Calculated properties

When [VOCl₂(OH)₂]2- (solvent: water) (trigonal bipyramidal, doublet) is calculated with ωB97M-V/SMD//B3LYP-D4 with no outer waters, the V-Cl bond order (Wiberg) is 0.42, the Wiberg bond index between vanadium and the oxo oxygen is 1.83 and the Wiberg index W_V–OH is 0.63.
We ran ωB97M-V/SMD//B3LYP-D4 with no outer waters on the monoanion [VCl(OH)₃(H₂O)]⁻ in water solution (trigonal bipyramidal, triplet) and found that its V-Cl bond order (Wiberg) is 0.43, its lowest V–hydroxide bond order (Wiberg) is 0.68, its highest WBI among the V–OH bonds is 0.69 and its vanadium–water Wiberg bond order (WBO) is 0.23.